1. trigonal Sn4Ge7Si (P3m1), neutral Si_Ge (site 7 of 7), pure-element reservoirs, 36-atom supercell: MACE-MPA-0 (machine-learned potential) energy of formation 0.19 eV
2. rhombohedral InAl2GaO6 (R3), neutral V_Al (site 2 of 2), pure-element reservoirs, 40-atom supercell: PET-OMat-S (machine-learned potential) energy of formation 11.34 eV
3. HfZr2N3 (P21/m), neutral N vacancy (next to 3 Hf and 3 Zr), 24-atom cell, from the pure elements: MACE-MPA-0 (machine-learned potential) energy of formation 3.18 eV
4. rhombohedral Li4Mg3Cd (R-3m), neutral V_Li (next to 1 Cd, 6 Li and 7 Mg), pure-element reservoirs, 32-atom supercell: LDA energy of formation 0.86 eV
5. rhombohedral Ga5AlAs6 (R3), neutral As_Ga (site 1 of 3), pure-element reservoirs, 24-atom supercell: PBE+D3 (remark: doubtful: it includes the strain energy of another functional's geometry) energy of formation 1.98 eV
6. C15 YRh2, neutral V_Rh, 24-atom supercell, Rh-rich conditions: PBE (remark: doubtful: it includes the strain energy of another functional's geometry) energy of formation 2.15 eV
7. rutile TiO2, neutral V_Ti, 24-atom supercell, O-rich conditions: SevenNet-0 (machine-learned potential) energy of formation 4.81 eV
8. NbGe2 (P3212), neutral Ge vacancy, 27-atom cell, Nb-rich: PBEsol energy of formation 1.33 eV
9. tetragonal Sr2HfO4 (P42/ncm), neutral V_O (site 3 of 3), pure-element reservoirs, 28-atom supercell: PBE (remark: doubtful: it includes the strain energy of another functional's geometry) energy of formation 6.67 eV
10. triclinic Al5PSbAs3 (P1), neutral V_Al (next to 2 As and 2 Sb), pure-element reservoirs, 30-atom supercell: PBEsol energy of formation 2.60 eV
11. rhombohedral CdHgSSe (R3m), neutral S_Se, pure-element reservoirs, 28-atom supercell: PBE energy of formation 0.08 eV
12. hexagonal Ta3WN4 (P-6m2), neutral Ta_W, pure-element reservoirs, 32-atom supercell: r2SCAN energy of formation -2.84 eV
13. hexagonal Ta5Si3, neutral V_Ta (8-fold site), 32-atom supercell, Ta-rich conditions: r2SCAN energy of formation 1.86 eV
14. rhombohedral ScBiAl2O6 (R3), neutral V_Al (site 2 of 2), pure-element reservoirs, 40-atom supercell: r2SCAN energy of formation 10.38 eV
15. HfPtSi (F-43m), neutral Hf vacancy, 24-atom cell, from the pure elements: LDA energy of formation 5.62 eV
16. β-Si3N4, neutral V_N (site 2 of 2), 42-atom supercell, Si-rich conditions: SevenNet-l3i5 (machine-learned potential) energy of formation 3.28 eV
17. Mo2SBr2 (Cmcm), neutral Mo interstitial, 30-atom cell, from the pure elements: r²SCAN+SOC (remark: doubtful: it includes the strain energy of another functional's geometry) energy of formation 3.64 eV
18. rhombohedral MgB2TiO6 (R-3), neutral Ti_Mg, pure-element reservoirs, 40-atom supercell: PBEsol energy of formation 0.93 eV
19. Al2NP (R3m), neutral P-on-Al antisite (4-fold site), 28-atom cell, from the pure elements: r2SCAN energy of formation 2.57 eV
20. orthorhombic WTi3O8 (Cmmm), neutral V_O (site 3 of 3), pure-element reservoirs, 24-atom supercell: LDA (remark: doubtful: it includes the strain energy of another functional's geometry) energy of formation 6.30 eV
21. Zn2SeTe (P-4m2), neutral Te-on-Se antisite, 32-atom cell, from the pure elements: PET-MAD-S 1.6 (machine-learned potential) energy of formation 0.52 eV
22. tetragonal Zr3N4 (I41/amd), neutral Cu_i, 28-atom supercell, N-rich conditions: RPBE (remark: doubtful: it includes the strain energy of another functional's geometry) energy of formation 2.77 eV
23. cubic FeCr2S4 (Fd-3m), neutral S_i, pure-element reservoirs, 28-atom supercell: SevenNet-l3i5 (machine-learned potential) energy of formation 0.56 eV
24. trigonal ZrTiS4 (P-3m1), neutral V_Zr, in-plane strain: +1% biaxial, plane: (0001), cell size: 24 atoms, μi = μi(pure element): rev-vdW-DF2 (remark: doubtful: it includes the strain energy of another functional's geometry) energy of formation 8.75 eV